Q: What does HSE06 give for alpha-manganese(II) molybdate?
A: The energy of formation is -2.03 eV per atom.
In the lab, it shows a formation enthalpy of -1191.6 kJ/mol, or -2.0584 eV/atom (monoclinic, 298 K).

Task: estimate the optB88-vdW result for europium hexaboride (EuB₆) [Pm3̄m].
Answer: elastic constant C33 437 GPa, elastic constant C44 65.9 GPa and elastic constant C66 65.9 GPa
Measurements on it find a C44 of 60 GPa (single crystal, 200 K, ultrasonic).